formula & system & functional & remark & ΔE$_{rem}$ (minimum over sites found, any ligands supplied by the surface) [eV] \\
\hline
molybdenum (211) surface, bare before adsorption, with 12.4 × 10¹⁴ N atoms/cm² adsorbed & removal of one surface atom as Mo(g), 0.97 nm² cell & r2SCAN+rVV10 & not checked against measurements; a rebuilt layer, which a real surface needn't reach; an upper bound; its electronic state is in doubt; r2SCAN+rVV10's magnetism here may be an artefact & 7.26 \\
initially bare ZrN(100), after adsorbing 1.2 Cl per nm² & removal of one surface atom as ZrCl(g), 0.84 nm² cell & rev-vdW-DF2//r2SCAN+rVV10 & not checked against measurements; an upper bound & 8.99 \\
H-terminated 4H-SiC(0001) (one H per top Si) with 9.2 H per nm² replaced by Cl & removal of one surface atom as CCl4(g), 0.98 nm² cell & rev-vdW-DF2//r2SCAN+rVV10 & not checked against measurements; a rebuilt layer, which a real surface needn't reach; an upper bound; on the hexagonally stacked one of this polytype's two terraces & 11.98 \\
rearranged form of hydroxylated tetragonal SrTiO3(001), SrO-ended, with OH that bridge two Sr and lattice OH, after adsorbing 6.6 HF per nm² & removal of one surface atom as H2O(g), 1.21 nm² cell & r2SCAN+rVV10 & not checked against measurements; a rebuilt layer, which a real surface needn't reach; an upper bound & 0.96 \\
Br-exchanged Ge(100)-(2×1):H (one H per dimer atom) with 4.7 H per nm² converted to Br & removal of one surface atom as GeBr2(g), 1.28 nm² cell & RPBE//r2SCAN+rVV10 & not checked against measurements; an upper bound & 1.96 \\
initially bare amorphous InGaZnO4, after replacing 6.0 O per nm² by 2 Cl each & removal of one surface atom as InCl3(g), 1.16 nm² cell & rev-vdW-DF2//r2SCAN+rVV10 & not checked against measurements; a rebuilt layer, which a real surface needn't reach; an upper bound; one patch of a glass that a learned potential made & 0.77 \\
iridium (100) surface, bare before adsorption, with 3.4 × 10¹⁴ I atoms/cm² adsorbed & removal of one surface atom as Ir(g), 1.18 nm² cell & RPBE//r2SCAN+rVV10 & not checked against measurements; an upper bound & 6.72 \\
initially bare Pd(111), after adsorbing 1.3 F per nm² & removal of one surface atom as Pd(g), 0.79 nm² cell & rev-vdW-DF2//r2SCAN+rVV10 & not checked against measurements; an upper bound; its electronic state is in doubt; r2SCAN+rVV10's magnetism here may be an artefact & 4.68 \\
initially bare Ru(10-10), after adsorbing 13.1 S per nm² & removal of one surface atom as Ru(g), 0.92 nm² cell & rev-vdW-DF2//r2SCAN+rVV10 & not checked against measurements; a rebuilt layer, which a real surface needn't reach; an upper bound; r2SCAN+rVV10's magnetism here may be an artefact & 8.30 \\
initially bare diamond(100), with symmetric dimers (2×1), after adsorbing 11.9 HF per nm² & removal of one surface atom as CF(g), 1.01 nm² cell & RPBE//r2SCAN+rVV10 & not checked against measurements; an upper bound; r2SCAN+rVV10's magnetism here may be an artefact & 8.11 \\
W(110), with half a layer of O in threefold hollows (2×1), after adsorbing 10.6 Cl per nm² & removal of one surface atom as WCl5(g), 1.13 nm² cell & r2SCAN+rVV10 & not checked against measurements; a rebuilt layer, which a real surface needn't reach; an upper bound & 0.00 \\
pristine (2×2) adatom–rest-atom Si(111) slab after HF adsorption at 0.7 per nm² & removal of one surface atom as SiF(g), 1.53 nm² cell & RPBE//r2SCAN+rVV10 & not checked against measurements; a rebuilt layer, which a real surface needn't reach; an upper bound & 5.39 \\
initially clean monoclinic WO$_{3}$(001) with 0.9 O per nm² each replaced by 2 Br & removal of one surface atom as WO2Br2(g), 1.08 nm² cell & RPBE//r2SCAN+rVV10 & not checked against measurements; an upper bound & 0.89 \\
initially bare CoSi2(111), ending in a Si-Co-Si trilayer, after adsorbing 3.6 Br per nm² & removal of one surface atom as Co(g), 1.10 nm² cell & rev-vdW-DF2//r2SCAN+rVV10 & not checked against measurements; an upper bound & 6.40 \\
initially bare Ag(111), after adsorbing 3.5 H per nm² & removal of one surface atom as AgH(g), 0.86 nm² cell & rev-vdW-DF2//r2SCAN+rVV10 & not checked against measurements; an upper bound & 2.99 \\
rearranged form of amorphous Si3N4 with F and NH, after adsorbing 3.4 HF per nm² & removal of one surface atom as SiF4(g), 1.16 nm² cell & HSE06//r2SCAN+rVV10 & not checked against measurements; a rebuilt layer, which a real surface needn't reach; an upper bound; one patch of a glass that a learned potential made & 3.37 \\
initially bare Si0.5Ge0.5(100), with buckled dimers (p(2×2)), after adsorbing 13.1 F per nm² & removal of one surface atom as GeF4(g), 1.23 nm² cell & r2SCAN+rVV10 & not checked against measurements; a rebuilt layer, which a real surface needn't reach; an upper bound; one random arrangement of the alloy & 6.12 \\
initially bare amorphous Al$_{2}$O$_{3}$ surface at an adsorbed HCl coverage of 7.2 nm⁻² & removal of one surface atom as AlCl3(g), 1.11 nm² cell & r2SCAN+rVV10 & not checked against measurements; a rebuilt layer, which a real surface needn't reach; an upper bound; one patch of a glass that a learned potential made & 4.56 \\
HF-modified AlN(0001) (4.0 HF adsorbed per nm², top Al initially 75% OH-capped and 25% H$_{2}$O-capped) & removal of one surface atom as AlF3(g), 1.00 nm² cell & r2SCAN+rVV10 & not checked against measurements; a rebuilt layer, which a real surface needn't reach; an upper bound; the polar slab has an unscreened field; the starting surface has a lower form & 6.42 \\
initially bare Au(111), after adsorbing 13.7 O per nm² & removal of one surface atom as AuO(g), 0.87 nm² cell & RPBE//r2SCAN+rVV10 & not checked against measurements; a rebuilt layer, which a real surface needn't reach; an upper bound & 3.26 \\
fluorinated monoclinic ZrO$_{2}$(001), with 7.5 bridging F per nm², after replacing 1.9 O per nm² by 2 F each & removal of one surface atom as ZrF4(g), 1.07 nm² cell & r2SCAN+rVV10 & not checked against measurements; a rebuilt layer, which a real surface needn't reach; an upper bound & 4.66 \\
hydroxylated (111) surface of MgO bearing 13.1 bridging OH groups per nm², following uptake of 2.2 HCl molecules per nm² & removal of one surface atom as H2O(g), 0.92 nm² cell & HSE06//r2SCAN+rVV10 & not checked against measurements; an upper bound & 0.71 \\
rearranged fluorinated wurtzite ZnO(10$\bar{1}$0) with surface F, after 3.0 O/nm² are each replaced by 2 F & removal of one surface atom as ZnF2(g), 1.34 nm² cell & r2SCAN+rVV10 & not checked against measurements; a rebuilt layer, which a real surface needn't reach; an upper bound & 3.76 \\
7.5 HF nm⁻² on initially bare hexagonal La$_{2}$O$_{3}$(0001) & removal of one surface atom as LaF3(g), 1.20 nm² cell & r2SCAN+rVV10 & not checked against measurements; a rebuilt layer, which a real surface needn't reach; an upper bound & 8.53 \\
amorphous Si$_{2}$N$_{2}$O surface carrying 1.7 NH$_{2}$, 3.4 OH and 3.4 NH per nm², with 0.8 HF per nm² adsorbed & removal of one surface atom as H2O(g), 1.18 nm² cell & HSE06//r2SCAN+rVV10 & not checked against measurements; a rebuilt layer, which a real surface needn't reach; an upper bound; one patch of a glass that a learned potential made; the starting surface has a lower form & 3.48 \\
fluorinated bixbyite Y2O3(111), with 3.1 bridging F per nm², after adsorbing 3.1 HF per nm² & removal of one surface atom as YF3(g), 1.94 nm² cell & rev-vdW-DF2//r2SCAN+rVV10 & not checked against measurements; a rebuilt layer, which a real surface needn't reach; an upper bound & 7.17 \\
HF-modified GaN(0001) (1.0 HF adsorbed per nm², top Ga initially 75% OH-capped and 25% H$_{2}$O-capped) & removal of one surface atom as NH3(g), 1.05 nm² cell & HSE06//r2SCAN+rVV10 & not checked against measurements; a rebuilt layer, which a real surface needn't reach; an upper bound; the polar slab has an unscreened field; the starting surface has a lower form & 0.99 \\
α-cristobalite SiO$_{2}$(101), reconstructed and bearing NH$_{2}$, with 4.9 HCl nm⁻² adsorbed & removal of one surface atom as SiCl4(g), 1.63 nm² cell & rev-vdW-DF2//r2SCAN+rVV10 & not checked against measurements; an upper bound; the surface is metastable, as it has a lower form & 6.26 \\
rutile-type SnO$_{2}$(110) slab with 3.1 HF per nm² adsorbed on its originally bare surface & removal of one surface atom as SnF4(g), 1.29 nm² cell & HSE06//r2SCAN+rVV10 & not checked against measurements; an upper bound; sensitive to the slab's thickness & 7.59 \\
initially bare GaAs(110), after adsorbing 6.7 HCl per nm² & removal of one surface atom as AsCl3(g), 1.35 nm² cell & HSE06//r2SCAN+rVV10 & not checked against measurements; a rebuilt layer, which a real surface needn't reach; an upper bound & 3.62 \\
initially bare monoclinic HfO2(-111), after adsorbing 5.3 HCl per nm² & removal of one surface atom as HfCl4(g), 1.31 nm² cell & HSE06//r2SCAN+rVV10 & not checked against measurements; a rebuilt layer, which a real surface needn't reach; an upper bound & 5.33 \\
anatase TiO$_{2}$(001) fluorinated with 4.7 terminal F nm⁻², plus 4.7 HF nm⁻² adsorbed & removal of one surface atom as TiF4(g), 1.28 nm² cell & HSE06//r2SCAN+rVV10 & not checked against measurements; a rebuilt layer, which a real surface needn't reach; an upper bound & 1.71 \\